First-principles data

- F dopant at the O site of amorphous In-Ga-O with cation ratio In:Ga = 2:1, Fermi level at the conduction-band minimum, relative to ½F₂ and ½O₂: HISS (remark: a learned potential made the glass; not checked against measurements) standard deviation over sites of the formation energy (charge +1) 0.39 eV
- vacancy-compensated Al-doped Pca2₁ Hf₀.₅Zr₀.₅O₂, Al on 6.25% of cation sites and vacancies on 1.56% of O sites, film orientation (111), 0% biaxial strain, Hf₁₅Zr₁₅Al₂O₆₃ simulation cell, one quasi-random structure: r2SCAN+rVV10 (remark: not checked against measurements) mean static permittivity (at fixed strain) 25.3, static permittivity normal to the film (at fixed strain) 26.5, mean optical permittivity 4.79, static permittivity along the long axis a (at fixed strain) 20.1, static permittivity along b (at fixed strain) 25.6, static permittivity along the polar axis c (at fixed strain) 30.1
- twin boundary on (213̄2) in hcp Hf: RPBE (remark: not checked against measurements; may depend on the cell's size; the boundary is a wide layer) work of separation 2.69 J/m²
- beta-silicon nitride, Mg–C complex (Mg_{Si}–C_{Si}), defect charge -2, C1 point symmetry: r²SCAN (remark: further local modes may be missing) bond length C-N (the shortest at the defect) 1.322 Å, net spin moment 0 μB
- surface reaction CH₃C(C)CHC(C)CH(ads) + O(ads) → CH₃C(C)CHC(C)C(ads) + OH(ads) on Ru(0001): rev-vdW-DF2 C-H distance in the transition state (breaking bond) 1.48 Å, H-O distance in the transition state (forming bond) 1.28 Å, magnitude of the transition state's imaginary frequency (rigid slab) 1673 cm-1, net Bader charge on the adsorbate in the transition state -2.04 e, zero-point correction to the forward barrier -0.16 eV
- amorphous Ta2O5 with 4.7 OH per nm², reaction O-H* + Si(nPr)(OMe)3 → O-Si(nPr)(OMe)2* + MeOH (Si(nPr)(OMe)3 = trimethoxy(propyl)silane), 1.27 nm² cell: r2SCAN+rVV10 (remark: not checked against measurements; one patch of a glass that a learned potential made; the slab has a lower form) reaction energy (from the separated reactants to the separated products, with the surface annealed) -1.32 eV
- molybdenum disilicide (space group #139), Pt-on-Mo substitution (Pt_{Mo}), chemical potentials bounded by the elemental phases or spontaneous vacancy formation, competing compounds not considered: PBEsol on r2SCAN geometries (remark: not checked against measurements; may not be converged with the cell's size) solution energy (Mo-rich, Pt from bulk Pt) 1.98 eV, solution energy (Si-rich, Pt from bulk Pt) 0.17 eV
- Li₂AuTl (space group #216), cell and coordinates from the r²SCAN meta-GGA: LAK (remark: the lattice has imaginary phonons at 295 K in one or more functionals) mean Fermi velocity 11.2 ×10⁵ m/s
- a-In–Ga–Zn–O with cation ratio In:Ga:Zn = 1:1:2, O atom (neighbours Ga at 1.81 Å (which has 4 O), Zn at 2.04 Å (4 O), In at 2.13 Å (5 O)), no defects, quench #2: r²SCAN (remark: not checked against measurements; a learned potential made the glass) initial-state O 1s binding-energy shift (relative to its element's mean in the defect-free film) -0.43 eV
- reaction Ir(cyclo[CCHCHCHCH])(C2H4)2* → Ir(C2H4)2* + cyclo[CCHCHCHCH]* on Si-terminated IrSi(011) (axes b < a < c): harmonic transition-state theory on r2SCAN+rVV10//rev-vdW-DF2 (remark: the same calculation in rev-vdW-DF2 missed its lab check on barriers) log10 of the forward rate constant in s⁻¹ (200 °C) 3.6, log10 of the forward rate constant in s⁻¹ (300 °C) 5.3, log10 of the forward rate constant in s⁻¹ (400 °C) 6.5, log10 of the backward rate constant in s⁻¹ (300 °C, per site at unit coverages) 1.0
- gaseous [InH3]2, name: indium trihydride dimer: CCSD(T)//ωB97X-D3(BJ) (remark: not checked against measurements) vertical ionization energy 10.66 eV, adiabatic ionization energy (the cation is in loosely held pieces) 7.88 eV, adiabatic electron affinity (the anion is rearranged) 0.94 eV, anion vertical detachment energy (the anion is rearranged) 3.07 eV
- N dopant at the O site of amorphous Ga-Zn-O with cation ratio Ga:Zn = 1:1, charge 0, with N bonded to Ga at 1.89 Å, Zn at 1.91 Å, Ga at 1.92 Å: r²SCAN (remark: a learned potential made the glass) Bader charge of that N -1.14 e
- an extra Al atom in amorphous silicon oxycarbide with 9% C and no H, charge +2, Fermi level at mid-gap, mean over cells' lowest sites: PBEsol on r2SCAN geometries (remark: not checked against measurements; the glass is a bond-switching model; the glass settled further in some cells) solution energy (against bulk Al) 2.17 eV, solution energy (against a free Al atom) -1.64 eV
- the first transition state in the aqueous cleavage of the Si-Ge bond of Si(GeH3)(OH)2-GeH3 (a cluster model of SiGe) by HF, 3 further explicit waters, etchant at 1 mol/L, associative path; at this point: Si-F forms and 2 H transfers: B3LYP-D4/C-PCM Si-Ge distance (bond to the leaving group) 2.396 Å, magnitude of the imaginary frequency 503 cm-1, Si-F distance (forming bond) 1.996 Å, angle between the forming bond and the bond to the leaving group 83 degrees
- antipolar orthorhombic (Pbca) ZrO2 with Y on 6.25% of the cation sites, Gd on 6.25% of the cation sites and compensating vacancies on 3.12% of the O sites, stress-free, one quasi-random Zr28Y2Gd2O62 cell: r2SCAN+rVV10 (remark: not checked against measurements; a more distorted form of the stress-free polar phase is lower) energy relative to the polar Pca21 phase -20.6 meV per formula unit
- wurtzite GaN with In on 16.7% of the cation sites, (0001) film at -1% biaxial strain, one quasi-random Ga40In8N48 cell, single domain: PBEsol (remark: not checked against measurements) piezoelectric constant e33 0.72 C/m², piezoelectric constant e31 -0.56 C/m², piezoelectric constant e15 -0.37 C/m², piezoelectric constant e31,f of a clamped film -0.76 C/m²
- Ti₃O (space group #149), cell and coordinates from the r²SCAN meta-GGA: HSE06 + Boltzmann transport with a constant relaxation time (remark: the same calculation in r2SCAN missed its lab check on Hall coefficients for a constant mean free path; a component's sign depends on the scattering that is assumed) ordinary weak-field Hall coefficient at 295 K (negative if electron-like) (field along a) -2.63 ×10⁻¹⁰ m³/C, ordinary weak-field Hall coefficient at 295 K (negative if electron-like) (field along c) 0.344 ×10⁻¹⁰ m³/C, ordinary weak-field Hall coefficient at 295 K (negative if electron-like) (averaged over directions) -1.64 ×10⁻¹⁰ m³/C
- surface reaction WO₂Cl₂(ads) + H(ads) → WO₂Cl(ads) + HCl(ads) on W(110): harmonic transition-state theory on optB88-vdW//rev-vdW-DF2 (remark: the same calculation in rev-vdW-DF2 missed its lab check on barriers; probably too high; no saddle, and the path may rise further) log10 of the backward rate constant in s⁻¹ (300 °C, per site at unit coverages) 9.8
- the reaction AlH2(N(CH3)2)* → AlH2* + N(CH3)2* on Al/Sc-terminated Al3Sc(111): r2SCAN+rVV10//rev-vdW-DF2 (remark: this method puts whole depositions too far uphill) reaction energy (each species adsorbed separately) 0.29 eV
- gas-phase dissociative ionization e⁻ + Ga(CH2SiMe3)Cl2 → GaCl2⁺ + CH2SiMe3 + 2 e⁻: PBE0-D3(BJ)//ωB97X-D3(BJ) (remark: not checked against measurements) thermochemical threshold energy at 0 K 11.38 eV
- SiO2 on Si0.5Ge0.5(001) strained to Si, Si dangling bond (backed by two Si and one Ge, a centre of the Pb family) near the interface, 0.9 Å into the Si0.5Ge0.5 from interface 1, total charge +1, reaction: Si-H + H on an anion → bare Si + H2: r²SCAN (remark: one path at one site in one model; a lower spin state wasn't relaxed; the same calculation in HSE06 missed its lab check) reverse barrier 0.41 eV
- Ir atom dissolved interstitially in amorphous HfSiO₄, averaged over cells with only the lowest-energy site of each counted: r2SCAN+rVV10 on r2SCAN geometries (remark: not checked against measurements; a learned potential made the glass) transition level above valence band (+3/+2) 1.29 eV, transition level above valence band (+2/+1) 1.59 eV, transition level above valence band (+1/0) 2.53 eV, transition level above valence band (0/-1) 2.67 eV
- V_O defect in amorphous In-Ga-Zn oxide, In/Ga/Zn = 2/1/1, mean across samples: HSE06 + transition-state theory with r2SCAN prefactors (remark: a learned potential made the glass; not checked against measurements) activation energy of the defect's diffusivity (charge +2, 100 to 400 °C) 1.28 eV
- tellurantimony (antimony(III) telluride), Sn-on-Sb substitution (Sn_{Sb}): r2SCAN+rVV10 with HSE06 band edges (remark: this method missed its lab check) highest stable charge 0.00 e, lowest stable charge -1 e